Computed values

When RuSb₂Zr₅ [I4/mcm, tetragonal] is calculated with r²SCAN, the Im ε_inter at ħω = 0.5 eV is 77, the Im ε_inter at ħω = 0.75 eV is 43, the Im ε_inter at ħω = 1 eV is 39, the Im ε_inter at ħω = 1.25 eV is 25, the Im ε_inter at ħω = 1.5 eV is 20 and the Im ε_inter at ħω = 2 eV is 15.
When Y3Ir2 [R-3c] is calculated with r²SCAN, the Im ε_inter at ħω = 3 eV is 15 and the Im ε_inter at ħω = 5 eV is 6.3.
We ran r²SCAN on PtCu4Au4 [I4/mmm] and found that its Im ε_inter at ħω = 3 eV is 8.4 and its Im ε_inter at ħω = 5 eV is 5.0.
When Ca₂Pd₃Si₄Zn [P-4m2, tetragonal] is calculated with r²SCAN, the Im ε_inter at ħω = 3 eV is 6.2 and the Im ε_inter at ħω = 5 eV is 6.8.
When Li₂NiP₂ [P4/mbm, tetragonal] is calculated with r²SCAN, the Im ε_inter at ħω = 3 eV is 14 and the Im ε_inter at ħω = 5 eV is 7.2.
When Mg₂P₂Rh₅Si [P4/mbm, tetragonal] is calculated with r²SCAN, the Im ε_inter at ħω = 3 eV is 12 and the Im ε_inter at ħω = 5 eV is 8.7.
When Cu3Au2Ga [Cmmm] is calculated with r²SCAN, the Im ε_inter at ħω = 3 eV is 9.0 and the Im ε_inter at ħω = 5 eV is 5.6.
When Ti2V2Ru [I4/mmm] is calculated with r²SCAN, the Im ε_inter at ħω = 0.5 eV is 79, the Im ε_inter at ħω = 0.75 eV is 44, the Im ε_inter at ħω = 1 eV is 34, the Im ε_inter at ħω = 1.25 eV is 24, the Im ε_inter at ħω = 1.5 eV is 23 and the Im ε_inter at ħω = 2 eV is 29.
When Rh₆VW [P4/mmm, tetragonal] is calculated with r²SCAN, the Im ε_inter at ħω = 0.5 eV is 19, the Im ε_inter at ħω = 0.75 eV is 50, the Im ε_inter at ħω = 1 eV is 74, the Im ε_inter at ħω = 1.25 eV is 70, the Im ε_inter at ħω = 1.5 eV is 64 and the Im ε_inter at ħω = 2 eV is 60.
When HfRu3Ga2 [P-3m1] is calculated with r²SCAN, the Im ε_inter at ħω = 0.5 eV is 56, the Im ε_inter at ħω = 0.75 eV is 27, the Im ε_inter at ħω = 1 eV is 16, the Im ε_inter at ħω = 1.25 eV is 13, the Im ε_inter at ħω = 1.5 eV is 13 and the Im ε_inter at ħω = 2 eV is 18.
When LiN₄Ti₃ [Cmmm, orthorhombic] is calculated with r²SCAN, the Im ε_inter at ħω = 3 eV is 8.4 and the Im ε_inter at ħω = 5 eV is 8.8.
We ran r²SCAN on B₂FeRuY [I-4m2, tetragonal] and found that its Im ε_inter at ħω = 3 eV is 15 and its Im ε_inter at ħω = 5 eV is 8.2.
When NbRu₃Ta₄ [P4/mmm, tetragonal] is calculated with r²SCAN, the Im ε_inter at ħω = 0.5 eV is 61, the Im ε_inter at ħω = 0.75 eV is 49, the Im ε_inter at ħω = 1 eV is 39, the Im ε_inter at ħω = 1.25 eV is 34, the Im ε_inter at ħω = 1.5 eV is 33 and the Im ε_inter at ħω = 2 eV is 45.
We ran r²SCAN on Sr2Rh3Sn [R-3m] and found that its Im ε_inter at ħω = 3 eV is 7.5 and its Im ε_inter at ħω = 5 eV is 6.5.
When LaPtGe3 [P2/m] is calculated with r²SCAN, the Im ε_inter at ħω = 0.5 eV is 47, the Im ε_inter at ħω = 0.75 eV is 37, the Im ε_inter at ħω = 1 eV is 24, the Im ε_inter at ħω = 1.25 eV is 21, the Im ε_inter at ħω = 1.5 eV is 21 and the Im ε_inter at ħω = 2 eV is 18.
We ran r²SCAN on Au₅La [F-43m, cubic] and found that its Im ε_inter at ħω = 0.5 eV is 98, its Im ε_inter at ħω = 0.75 eV is 53, its Im ε_inter at ħω = 1 eV is 16, its Im ε_inter at ħω = 1.25 eV is 24, its Im ε_inter at ħω = 1.5 eV is 30 and its Im ε_inter at ħω = 2 eV is 9.4.
When Ba2Mg4AuGe3 [P-4m2] is calculated with r²SCAN, the Im ε_inter at ħω = 0.5 eV is 16, the Im ε_inter at ħω = 0.75 eV is 18, the Im ε_inter at ħω = 1 eV is 32, the Im ε_inter at ħω = 1.25 eV is 18, the Im ε_inter at ħω = 1.5 eV is 14 and the Im ε_inter at ħω = 2 eV is 11.
When N₂Sc₃Sn₂Zr [P3m1, trigonal] is calculated with r²SCAN, the Im ε_inter at ħω = 0.5 eV is 69, the Im ε_inter at ħω = 0.75 eV is 40, the Im ε_inter at ħω = 1 eV is 25, the Im ε_inter at ħω = 1.25 eV is 22, the Im ε_inter at ħω = 1.5 eV is 18 and the Im ε_inter at ħω = 2 eV is 17.
We ran r²SCAN on MgZnZr₂ [Cm, monoclinic] and found that its Im ε_inter at ħω = 0.5 eV is 74, its Im ε_inter at ħω = 0.75 eV is 47, its Im ε_inter at ħω = 1 eV is 40, its Im ε_inter at ħω = 1.25 eV is 30, its Im ε_inter at ħω = 1.5 eV is 26 and its Im ε_inter at ħω = 2 eV is 23.
We ran r²SCAN on In₃Pd₃Sr [P6₃/m, hexagonal] and found that its Im ε_inter at ħω = 0.5 eV is 91, its Im ε_inter at ħω = 0.75 eV is 56, its Im ε_inter at ħω = 1 eV is 52, its Im ε_inter at ħω = 1.25 eV is 41, its Im ε_inter at ħω = 1.5 eV is 23 and its Im ε_inter at ħω = 2 eV is 15.
We ran r²SCAN on Mg₂Tb [P6₃/mmc, hexagonal] and found that its Im ε_inter at ħω = 3 eV is 11 and its Im ε_inter at ħω = 5 eV is 5.5.
When Ba₄I₄Te [C2/m, monoclinic] is calculated with r2SCAN+rVV10, the Im ε_inter at ħω = 3 eV is 0.28 and the Im ε_inter at ħω = 5 eV is 2.9.
We ran r²SCAN on In₂La₂PdPt₃ [P3m1, trigonal] and found that its Im ε_inter at ħω = 3 eV is 10 and its Im ε_inter at ħω = 5 eV is 8.3.
When Sr3Rh4Sn13 [Pm-3n] is calculated with r²SCAN, the Im ε_inter at ħω = 0.5 eV is 77, the Im ε_inter at ħω = 0.75 eV is 45, the Im ε_inter at ħω = 1 eV is 39, the Im ε_inter at ħω = 1.25 eV is 31, the Im ε_inter at ħω = 1.5 eV is 29 and the Im ε_inter at ħω = 2 eV is 25.
We ran r²SCAN on Rh₅W₄Zn [P4/mmm, tetragonal] and found that its Im ε_inter at ħω = 0.5 eV is 38, its Im ε_inter at ħω = 0.75 eV is 27, its Im ε_inter at ħω = 1 eV is 26, its Im ε_inter at ħω = 1.25 eV is 31, its Im ε_inter at ħω = 1.5 eV is 35 and its Im ε_inter at ħω = 2 eV is 36.
When Sc₃Y [P-6m2, hexagonal] is calculated with r²SCAN, the Im ε_inter at ħω = 3 eV is 9.3 and the Im ε_inter at ħω = 5 eV is 3.1.
When Al₂₀CeV₂ [Fd-3m, cubic] is calculated with r²SCAN, the Im ε_inter at ħω = 0.5 eV is 139, the Im ε_inter at ħω = 0.75 eV is 120, the Im ε_inter at ħω = 1 eV is 85, the Im ε_inter at ħω = 1.25 eV is 58, the Im ε_inter at ħω = 1.5 eV is 44 and the Im ε_inter at ħω = 2 eV is 23.
We ran r²SCAN on La3Ir2Si2 [Cmcm] and found that its Im ε_inter at ħω = 3 eV is 15 and its Im ε_inter at ħω = 5 eV is 8.6.
We ran r²SCAN on C₂MoTi₂ [C2/m, monoclinic] and found that its Im ε_inter at ħω = 0.5 eV is 69, its Im ε_inter at ħω = 0.75 eV is 43, its Im ε_inter at ħω = 1 eV is 34, its Im ε_inter at ħω = 1.25 eV is 25, its Im ε_inter at ħω = 1.5 eV is 23 and its Im ε_inter at ħω = 2 eV is 18.
When AgBa₂Zn₂ [C2/m, monoclinic] is calculated with r²SCAN, the Im ε_inter at ħω = 3 eV is 4.0 and the Im ε_inter at ħω = 5 eV is 3.2.
When MgNi₇Sb₂ [I4/mmm, tetragonal] is calculated with r²SCAN, the Im ε_inter at ħω = 0.5 eV is 65, the Im ε_inter at ħω = 0.75 eV is 64, the Im ε_inter at ħω = 1 eV is 52, the Im ε_inter at ħω = 1.25 eV is 43, the Im ε_inter at ħω = 1.5 eV is 35 and the Im ε_inter at ħω = 2 eV is 17.
When Ba₂SnZn₃ [Fmmm, orthorhombic] is calculated with r²SCAN, the Im ε_inter at ħω = 3 eV is 8.9 and the Im ε_inter at ħω = 5 eV is 5.2.